When Bi2ClF5 (space group Immm) is calculated with r2SCAN, the number of electrons in occupied 6s states per Bi atom is 1.9, the normalized first moment of the occupied Bi 6s projected density of states about the VBM is -7.60 eV, the number of electrons in occupied 6p states per Bi atom is 1.0, the normalized first moment of the occupied Bi 6p projected density of states about the VBM is -4.08 eV, the number of electrons in occupied 3p states per Cl atom is 5.6 and the normalized first moment of the occupied Cl 3p projected density of states about the VBM is -0.76 eV.

When La2Zn3InAl4 (space group P-4m2) is calculated with r2SCAN, the number of electrons in occupied 5s states per In atom is 1.0, the occupied In 5s band center relative to the Fermi level is -6.76 eV, the number of electrons in occupied 5p states per In atom is 2.4, the occupied In 5p band center relative to the Fermi level is -3.53 eV, the number of electrons in occupied 3p states per Al atom is 2.5 and the occupied Al 3p band center relative to the Fermi level is -2.92 eV.